{"compound": "amorphous SiO2 with 1.4 free OH per nm²", "system": "etch step (*O)3Si(OH) + HCl(g) → (*O)3SiCl + H2O(g) (HCl replacing OH), at the Si that starts bonded to O at 1.62, O at 1.64, O at 1.64 and O at 1.66 Å, whose 1.62 Å bond breaks, 1.45 nm² cell", "method": "rev-vdW-DF2//r2SCAN+rVV10", "remark": "not checked against measurements; one patch of a glass that a learned potential made; one site of one small amorphous model; other bonds change too; the surface is metastable, as it has a lower form", "ΣE(isolated products) − ΣE(isolated reactants) [eV]": 0.11, "adsorbed product complex energy with respect to the isolated reactants [eV]": -0.22, "desorption energy E_des of the volatile product [eV]": 0.32}
{"compound": "conversion of the ring substituent C(C)(CH) to C(C)2 in adsorbed cyclo[C(C(C)(CH))CCC(CH3)(O)CHCH], with release of H* onto Ru(10-11)", "method": "optB88-vdW//rev-vdW-DF2", "remark": "not checked against measurements", "reaction energy with each species adsorbed separately [eV]": 0.29}
{"compound": "clean (0001) surface of cobalt", "system": "reaction CoCp2 → C10H9Co* + H* (by C-H scission; CoCp2 = bis(cyclopentadienyl)cobalt) at a full inhibitor layer of acetylacetone (enol) (bound by Hacac → C5H7O2* + ½ H2; 2.7 per nm²), supercell area of 1.47 nm²", "method": "r2SCAN+rVV10", "remark": "not checked against measurements; its electronic state is in doubt; the inhibitors move aside, over an unknown barrier", "adsorbed-product state energy with respect to the isolated reactants [eV]": 0.58}
{"compound": "loss of one I atom from adsorbed Al(CH3)I to the Mo(111) surface, leaving Al(CH3)* and I*", "method": "optB88-vdW//rev-vdW-DF2", "remark": "this method puts whole depositions too far uphill", "reaction energy with each species adsorbed separately [eV]": -0.55}
{"compound": "the reaction PF3* → PF2* + F* on Ir(111)", "method": "rev-vdW-DF2", "remark": "not checked against measurements", "reaction energy with each species adsorbed separately [eV]": 0.59}
{"compound": "decomposition of adsorbed CH2C(CH2)NC to adsorbed CH2CCH2 and adsorbed CN on Ni/Si-terminated NiSi(111)", "method": "RPBE//rev-vdW-DF2", "remark": "not checked against measurements", "reaction energy with each species adsorbed separately [eV]": -0.66}
{"compound": "the reaction Ti(NH2)Br2* → Ti(HBr)(NH)Br* on N/Ti-terminated TiN(100)", "method": "optB88-vdW//rev-vdW-DF2", "remark": "this method puts whole depositions too far uphill", "reaction energy with each species adsorbed separately [eV]": 2.39}
{"compound": "amorphous HfO2 surface bearing 6.7 OH groups per nm²", "system": "reaction O-[C3H9Si]* + HfCpCl3 → O-Hf(C5H5)Cl2* + [C3H9Si]Cl (HfCpCl3 = trichloro(cyclopentadienyl)hafnium) at a full inhibitor layer of (dimethylamino)trimethylsilane (bound by SiMe3(NMe2) + H* → SiC3H9* + C2H7N; 2.5 per nm²), supercell area of 1.19 nm²", "method": "r2SCAN+rVV10", "remark": "not checked against measurements; one patch of a glass that a learned potential made", "ΔEr for non-interacting reactants going to non-interacting products [eV]": 0.38}
{"compound": "Si27C18O45H54 model of porous organosilicate glass (SiCOH) with two methyls for every three silicon atoms", "system": "reaction Si-O + NH3 → Si-NH2 + H-O of one molecule with one Si-O bond, minimum encountered when sampling such bonds", "method": "PBE0-D3(BJ) on r2SCAN+rVV10 geometries", "remark": "the same calculation in r2SCAN+rVV10 missed its lab check on reaction energies; the glass is a bond-switching model", "energy of reaction from the separated gas molecule and glass, negative when energetically favored [eV]": 0.12}